DFT results

Task: estimate the r2SCAN meta-GGA result for tetragonal Ba4Nb5O11 (P4/mmm).
Answer: magnetization M 0.0 μB per atom

Task: estimate the r²SCAN+rVV10 result for delafossite AgScO2 (R-3m).
Answer: magnetization M 0.0 μB per atom

Task: estimate the r²SCAN+U+rVV10 result for rhombohedral F2O5V6 (R-3m).
Answer: magnetization M 0.0 μB per atom

Task: estimate the r2SCAN meta-GGA result for tetragonal NiO2Rb (I-42d).
Answer: magnetization M 0.0 μB per atom

Task: estimate the r2SCAN meta-GGA result for BaIr2Al2 (I4/mmm).
Answer: magnetization M 0.0 μB per atom

Q: What does r²SCAN+U give for monoclinic Li2Ni3O6 (C2/m)?
A: The magnetization M is 0.0 μB per atom.

Task: estimate the r2SCAN meta-GGA result for cubic HNa (F-43m).
Answer: magnetization M 0.0 μB per atom

Task: estimate the r²SCAN+rVV10 result for 211 MAX phase AlCCr2.
Answer: magnetization M 0.0 μB per atom

Task: estimate the GGA-PBE result for GdMg8Ru (P4/mmm).
Answer: magnetization M 0.7 μB per atom

Q: What does r2SCAN meta-GGA give for orthorhombic GeLi2O5Ti (Aem2)?
A: The magnetization M is 0.0 μB per atom.

Q: What does GGA-PBE give for hexagonal BNi (P6_3/mmc)?
A: The magnetization M is 0.0 μB per atom.

Task: estimate the HSE06 hybrid DFT result for O3-NaScO2 (R-3m).
Answer: magnetization M 0.0 μB per atom